Task: estimate the r2SCAN result for ZnIn3SnN5 (Cm).
Answer: E$_{form}$ -0.05 eV atom⁻¹

Q: What does r2SCAN give for Cd1 Ga2 Zr4 (Cmmm)?
A: The density is 7.36 g/cc, the energy relative to the most stable decomposition products is 51 meV per atom, the cohesive energy per atom is 4.64 eV atom⁻¹ and the electronic density of states at the Fermi level N(E$_F$) is 0.53 per eV per atom.

Q: What does an optimally tuned hybrid give for Al2SiCN2 (R3m)?
A: The calculated energy band gap is 3.63 eV.

Task: estimate the r²SCAN+rVV10 result for Co1 Pt1 Te4 (C2/m).
Answer: volume per atom 23.8 Å³/atom

Task: estimate the r2SCAN result for C14 Laves phase NbFe$_2$ (P6$_3$/mmc).
Answer: calculated energy band gap 0.00 eV

Q: What does PBE give for B3 Re1 Ta1 (Cmcm)?
A: The E$_{form}$ is -0.48 eV atom⁻¹.

Task: estimate the r2SCAN result for Co6 Li1 N2 Sb1 (Fm$\bar{3}$m).
Answer: highest magnetic moment on any atom 1.26 μ_B, saturation magnetisation μ_0M_s 0.83 T, Fermi-level spin polarization magnitude 29 % and energy gain of the FM state over the most stable alternative spin configuration 100 meV per magnetic atom

As measured, Ga2 Na2 S6 Sn1 (α, orthorhombic, Fdd2) has a density of 3.073 g/cm³ (X-ray density).
Q: What does r²SCAN+rVV10 give for Ga2 Na2 S6 Sn1 (I$\bar{4}$2d)?
A: The density is 3.12 g/cc, the energy relative to the most stable decomposition products is 31 meV per atom and the cohesive energy per atom is 3.68 eV atom⁻¹.